[PBE] zinc-blende InSb: bulk modulus = 37 GPa; vs measured: bulk modulus 47 GPa (zincblende)
[CHGNet 0.3.0 (machine-learned potential)] (0001) 4H-Ag surface (No. 194), 11.8-Å-thick slab: surface energy = 0.48 J/m²; vs measured: Ag (Fm-3m): mean surface energy 1.14 J/m²